DFT results

DFT-r2SCAN gives Gd₃Co₄Ge₄ (Immm, No. 71) a largest local moment of 7.09 μB, a volume magnetization μ0M of 0.00 T, a modulus of the electron spin polarization P(EF) of 0.00 % and a magnetic energy difference ΔE = E_other − EFM (lowest-energy other order) of -46 meV per magnetic atom.